{"compound": "bare Ru(0001) slab", "system": "(2,4-dimethylpentadienyl)(ethylcyclopentadienyl)ruthenium adsorbed on a full inhibitor layer of 3-hexyne (bound by hexyne → C6H9* + ½ H2; 3.2 per nm²), lateral cell area: 1.57 nm²", "method": "transition-state theory on rev-vdW-DF2//r2SCAN+rVV10", "remark": "not checked against measurements; with estimated vibrations", "lg(k_des/s⁻¹), molecular desorption, T = 150 °C": 12.9}
{"compound": "isolated Al⁰–P⁰ atom pair", "system": "lowest state found, E(AB) − E(A) − E(B)", "method": "scalar-relativistic ωB97M-V", "remark": "not checked against measurements", "interaction potential at an internuclear distance of 1.5 Å [eV]": 5.442, "interaction potential at an internuclear distance of 1.6 Å [eV]": 2.539, "interaction potential at an internuclear distance of 1.8 Å [eV]": -0.527, "interaction potential at an internuclear distance of 2 Å [eV]": -1.927}
{"compound": "gaseous P(OMe)2", "system": "name: dimethoxophosphorus", "method": "binary-encounter-Bethe (BEB) theory on Hartree-Fock orbitals with an ωB97M-V threshold", "remark": "not checked against measurements", "electron-impact TICS at 50 eV [Å²]": 10.4, "electron-impact TICS at 70 eV [Å²]": 11.3, "electron-impact TICS at 100 eV [Å²]": 11.2, "electron-impact TICS at 200 eV [Å²]": 9.17, "electron-impact TICS at 500 eV [Å²]": 5.50, "electron-impact TICS at 1000 eV [Å²]": 3.36}
{"compound": "splitting of the Zn(OH)(H2O)2-OIn(OH)2(H2O) cluster at its Zn-O linkage by HF2⁻ in aqueous medium (model for IGZO, ITO and other In, Ga, Zn or Sn oxides)", "system": "3 additional explicit water molecules, 1 M etchant, pathway in which the metal first binds the incoming group", "method": "ωB97M-V/SMD//B3LYP-D4", "remark": "this method missed its lab check; includes the metal's uptake of water; the metal may hold too few waters; forms with a further bridge, which can be much lower, were left out", "G(product complex) − G(separated reactants) at 25 °C [kJ/mol]": -5.8}
{"compound": "monoclinic HfO2", "space_group": "P21/c, No. 14", "system": "pair made of substitutional nitrogen on the oxygen site and substitutional silicon on the hafnium site, charge 0, spin 1/2, on the O site with 4 Hf at a mean 2.20 Å, about C1 symmetry, nucleus: O with 3 Hf at 2.04 to 2.12 Å, 3.16 Å from the atom with the most spin", "method": "DD-PBE0 on HSE06 geometries", "remark": "this charge is never the stable one", "¹⁷O A_iso [MHz]": -2.76, "oxygen-17 anisotropic hyperfine constant b, defined by A∥ = a + 2b [MHz]": -2.34, "¹⁷O quadrupole coupling constant [MHz]": -0.68, "Voronoi spin population of the atom [electrons]": 0.015}
{"compound": "the second intermediate in the aqueous cleavage of the B-O bond of B(OH)2-OSi(OH)3 (a cluster model of borosilicate glass) by HF", "system": "3 further explicit waters, etchant at 1 mol/L, associative path; at this point: adduct", "method": "ωB97M-V/SMD//B3LYP-D4", "Wiberg bond index of the B–O bond to the leaving group": 0.58, "IAO charge on the central B atom [e]": 0.97, "IAO partial charge of the leaving oxygen atom [e]": -0.79, "Wiberg bond index (WBI) for the new B-F bond": 0.73}
{"compound": "F-terminated wurtzite ZnO(10-10) with 11.9 F/nm²", "system": "ligand transfer F* + Ga(CH3)3 → CH3* + GaF(CH3)2, which hands CH3 to a top Zn atom (originally bonded to 4 F and 1 O), lateral cell area of 1.34 nm²", "method": "r2SCAN+rVV10", "remark": "not checked against measurements; the surface is metastable, as it has a lower form", "E_ads before reaction (negative = bound) [eV]": -0.91, "energy of the separated products relative to the separated reactants [eV]": 0.23, "final-state energy before desorption, relative to the separated reactants [eV]": -1.29, "energy to desorb the gaseous product [eV]": 1.52, "reaction energy from the separated reactants to the separated products, in the surface's lowest form found [eV]": 0.05}
{"compound": "zinc blende GeSi", "space_group": "F-43m, No. 216", "system": "substitutional nickel on the germanium site, ordered structure, neutral charge state, defect concentration 1×10²⁰ cm⁻³", "method": "r2SCAN + T-matrix and Boltzmann transport", "remark": "this method missed its lab check; rough, as its electronic state depends on the k-points; the real, disordered material conducts heat much less well", "mean phonon-defect scattering rate τ⁻¹ at 0.5 THz from the force-constant perturbation VK alone [ns⁻¹]": 1.3, "mean phonon-defect scattering rate τ⁻¹ at 1 THz from the force-constant perturbation VK alone [ns⁻¹]": 170, "mean phonon-defect scattering rate τ⁻¹ at 1.5 THz from the force-constant perturbation VK alone [ns⁻¹]": 150, "mean phonon-defect scattering rate τ⁻¹ at 2 THz from the force-constant perturbation VK alone [ns⁻¹]": 120, "mean phonon-defect scattering rate τ⁻¹ at 3 THz from the force-constant perturbation VK alone [ns⁻¹]": 79, "mean phonon-defect scattering rate τ⁻¹ at 4 THz from the force-constant perturbation VK alone [ns⁻¹]": 88}
{"compound": "bare TiN(100)", "system": "bis(cyclopentadienyl)ruthenium adsorbed on a full inhibitor layer of butanethiol (bound by BuSH → C4H9S* + ½ H2; 5.6 per nm²), 1.78 nm² cell", "method": "rev-vdW-DF2//r2SCAN+rVV10", "remark": "not checked against measurements; the reference layer relaxed to a lower form", "E_ads of the molecule (negative = bound) [eV]": -0.39}
{"compound": "gaseous SnCl2Br2", "system": "name: dibromodichlorotin", "method": "ωB97M-V//ωB97X-D3(BJ)", "remark": "not checked against measurements", "first vertical ionization energy [eV]": 11.18, "IP_ad [eV]": 10.51, "electron affinity (vertical) [eV]": 1.42, "adiabatic EA [eV]": 2.56, "first VDE of the corresponding monoanion [eV]": 3.63}
{"compound": "gas-phase dissociative ionization e⁻ + Ge(NHMe)(NEtMe) → Ge(NHMe) + NEtMe⁺ (rearranged) + 2 e⁻", "method": "r2SCAN-D4//ωB97X-D3(BJ)", "remark": "not checked against measurements", "thermochemical onset at 0 K [eV]": 8.19}
{"compound": "reaction GaFBr(g) → GaBr(g) + F(g)", "method": "r2SCAN-D4//ωB97X-D3(BJ)", "remark": "not checked against measurements", "bond strength (BDE, 0 K) [eV]": 3.34}
{"compound": "SiBrN(CH3)2* → N(CH3)2* + SiBr* on Si-terminated tetragonal MoSi2(112)", "method": "rev-vdW-DF2", "N–Si distance in the transition state, breaking bond [Å]": 2.49, "magnitude of the imaginary vibrational wavenumber at the saddle point, slab kept rigid [cm^-1]": 42, "net atomic Bader charges summed over the adsorbate in the transition state [e]": -0.76, "ZPE correction to the forward barrier [eV]": -0.04}
{"compound": "CH3CH(CH3)NCCH3* → CH3CH(CH3)NCCH2* + H* on Al/Ni-terminated NiAl(110)", "method": "harmonic transition-state theory on r2SCAN+rVV10//rev-vdW-DF2", "remark": "the same calculation in rev-vdW-DF2 missed its lab check on barriers", "log10(kf/s⁻¹) at 200 °C": 2.3, "log10(kf/s⁻¹) at 300 °C": 3.9, "log10(kf/s⁻¹) at 400 °C": 5.1, "log₁₀(k_−1/s⁻¹), reverse step, per site with θ = 1 for each reacting adsorbate, T = 300 °C": 5.3}
{"compound": "bare (010) surface of NiSi (space group Pnma, b < a and b < c)", "system": "Cl atom (bonded to Si of the surface) of reacted PCl3 (split into Cl2P (on Ni and Si) and Cl (on Si)), surface concentration Γ = 0.89 nm⁻²", "method": "r2SCAN ΔSCF on r2SCAN+rVV10 geometries", "remark": "its lab check passed, but had no case like this; the thin slab distorts; the surface is metastable, as it has a lower form; other products may be lower", "BE(Cl 2p3/2) relative to the Fermi edge with single-line experimental calibration [eV]": 198.65}
{"compound": "amorphous InGaZnO4", "system": "In atom (bonded to 5 O; 3.95 Å from the defect) at an O vacancy holding one H (charge -1; as H on metal; the missing O was bonded to 1 In, 1 Ga and 1 Zn; nearest metals Zn at 2.0 Å, In at 2.1 Å, Ga at 2.2 Å, Ga at 2.6 Å and Ga at 2.9 Å)", "method": "HSE06 on r2SCAN geometries", "remark": "such values missed their lab check, which had only other elements; a learned potential made the glass; it may ionize in a larger cell; metals trap two of the electrons, and in HSE06 such forms are almost never as stable as charge +1", "¹¹⁵In nuclear quadrupole coupling constant (C_Q) [MHz]": -185}
{"compound": "cubic BN", "space_group": "F-43m, No. 216", "system": "substitutional oxygen on the nitrogen site, charge -1, atom: O with 3 B at 1.53 to 1.54 Å, part of the defect", "method": "r2SCAN ΔSCF", "remark": "such values missed their lab check", "O 1s core-level shift with respect to O_N in the +1 charge state [eV]": -2.09, "initial-state term of ΔEB(O 1s) (reference: O on the N site, defect charge +1) [eV]": -2.51, "final-state contribution to the O 1s core-level shift relative to O on the N site in charge state +1 [eV]": 0.42}
{"compound": "Ag substitutionals on Ti sites at the (011) TB in C54 TiSi2", "system": "3.53 solute atoms per square nanometre, a-axis shortest, c-axis longest", "method": "r2SCAN + Landauer transport", "remark": "this method missed its lab check on pure metals' clean boundaries; may not be converged", "change in specific resistance relative to the clean grain boundary [fΩ m²]": 3, "RA [fΩ m²]": 3.83, "average electron reflection coefficient [%]": 70.1, "Landauer conductance per unit cross-sectional area [×10¹⁵ S/m²]": 0.1831}
{"compound": "polar Pca2₁ phase of HfO2 with 3.12 cat.% Sr and compensating vacancies on 1.56% of O sites", "system": "film orientation (001), biaxial strain -1%, one Hf31SrO63 SQS, switching path: uniform, via tetragonal", "method": "r2SCAN+rVV10", "remark": "not checked against measurements; the tetragonal structure is distorted", "polarisation switching barrier [meV per formula unit]": 75.4, "E_reversed − E_initial (dopants fixed in place) [meV per formula unit]": 34.3, "half the switched polarization along c [μC cm⁻²]": 52.2}
{"compound": "isolated Li⁰–Cd⁰ atom pair", "system": "lowest state found, E(AB) − E(A) − E(B)", "method": "scalar-relativistic LDA", "remark": "not checked against measurements", "interaction potential at an internuclear distance of 0.35 Å [eV]": 847.1, "interaction potential at an internuclear distance of 0.4 Å [eV]": 596.1, "interaction potential at an internuclear distance of 0.45 Å [eV]": 431.5, "interaction potential at an internuclear distance of 0.5 Å [eV]": 320.9, "interaction potential at an internuclear distance of 0.6 Å [eV]": 189.7, "interaction potential at an internuclear distance of 0.7 Å [eV]": 118.0}
{"compound": "amorphous In-Ga-Zn oxide (In:Ga:Zn = 1:1:2)", "system": "In atom (neighbours O at 2.06, 2.08, 2.19 and 2.43 Å; nearest metal Zn at 3.11 Å; 2.04 Å from the defect) with the most spin in its sphere at an O vacancy (charge +1; the missing O was bonded to 1 In and 2 Zn; nearest metals Zn at 1.9 Å, In at 2.0 Å, Zn at 2.4 Å, Zn at 2.8 Å and In at 3.4 Å)", "method": "r2SCAN", "remark": "not checked against measurements; a learned potential made the glass; this method's Ga and In couplings were 30 to 70% too small in two measured radicals; the isotropic part lacks core polarization; this form is never the stable one in HSE06", "Fermi contact term for ¹¹⁵In [MHz]": 2638, "smallest-magnitude principal value of the ¹¹⁵In hyperfine tensor [MHz]": 2566, "middle eigenvalue of the In-115 hyperfine matrix (ordered by magnitude) [MHz]": 2572, "¹¹⁵In hyperfine coupling tensor principal component (largest in magnitude) [MHz]": 2776}
{"compound": "3C-SiC", "space_group": "F-43m, No. 216", "system": "substitutional niobium on the carbon site, q = +1, Nb relaxed off-site, no electron–phonon scattering, defect density 1e20 cm⁻³", "method": "r2SCAN + T-matrix and Boltzmann transport", "remark": "this method missed its lab check on dopants that give free carriers; the defect's scattering is probably a little low; may not be converged in the phonon mesh", "κL at 200 K [W/m·K]": 220, "κL at 400 K [W/m·K]": 135, "κL at 600 K [W/m·K]": 101}
{"compound": "bare W(110) slab", "system": "reaction [C5H7O2]* + MoO2Cl2 → Cl* + [C5H7O2]MoO2Cl* at a full inhibitor layer of acetylacetone (enol) (bound by Hacac → C5H7O2* + ½ H2; 2.7 per nm²), lateral cell area: 1.48 nm²", "method": "r2SCAN+rVV10", "remark": "not checked against measurements", "E(adsorbed products) − E(separated reactants) [eV]": -0.21}
{"compound": "sinoite (Si2N2O)", "system": "oxygen–silicon divacancy, charge -1, spin 1/2, about C1 symmetry, nucleus: N with 2 Si at 1.63 Å, 2.98 Å from the atom with the most spin", "method": "HSE06", "¹⁴N isotropic hyperfine coupling constant [MHz]": 17.9, "¹⁴N anisotropic hyperfine constant b (A∥ = a + 2b) [MHz]": 3.12, "¹⁴N quadrupole coupling constant e²qQ/h [MHz]": -1.32, "η": 0.52, "Voronoi spin population of the atom [electrons]": 0.063, "spin-up minus spin-down s occupation in the atom's PAW sphere [electrons]": 0.007}